{"compound": "4H-SiC", "system": "gallium-sulfur pair (Ga_Si–S_C), 4H polytype, charge 0, spin 1/2, on the hexagonal site of C and the hexagonal site of Si, about C1 symmetry, nucleus: S with 3 Si at 2.16 to 2.19 Å and 1 Ga at 2.28 Å, part of the defect, 2.19 Å from the atom with the most spin", "method": "DD-PBE0 on HSE06 geometries", "remark": "may not be the lowest state of this charge; the cell is far too small for this state; sensitive to the k-mesh; the isotropic part lacks core polarization", "isotropic hyperfine parameter a for ³³S [MHz]": 60.9, "uniaxial hyperfine constant (A∥ − a)/2 of sulfur-33 [MHz]": 1.52}
{"compound": "cubic Ir", "space_group": "Fm-3m", "system": "(111) cleavage through a layer of substitutional Re on Ir sites, Γ_Re = 3.91 nm⁻² (1 per 4 primitive 2D cells), cell charge q = 0, cleaved between atomic planes spaced by 2.22 Å", "method": "r2SCAN meta-GGA", "remark": "this method missed its lab check", "relaxed ΔW_sep per Re atom (bulk-to-surface E_seg, negative if embrittling) [eV]": 0.39, "relative change in relaxed W_sep vs. the pure crystal [%]": 4.9}
{"compound": "amorphous Al2O3 on amorphous In3GaZn2O8", "system": "Al atom (bonded to 3 O at 1.74 to 1.80 Å and 1 N at 1.80 Å; bonded to the added N; 0.4 Å into the amorphous Al2O3 from the interface) at an O vacancy with added N (charge -1; 0.1 Å into the amorphous In3GaZn2O8 from the interface) in a stack", "method": "r²SCAN ΔSCF on HSE06 geometries", "remark": "atoms' shifts narrowly missed their lab check; one small model of the interface; the frozen core made Al's shifts 12% off in test molecules", "XPS binding-energy shift of Al 2p from the same atom's defect-free value [eV]": -0.71}
{"compound": "GaAs", "system": "boron-vacancy pair (B_Ga–V_As), charge +1, Cs symmetry, local vibrational mode: the 2nd highest of 3", "method": "r2SCAN meta-GGA", "isotopic shift Δν in the harmonic approximation (¹⁰B relative to ¹¹B at the B atom of the defect) [1/cm]": 27.5}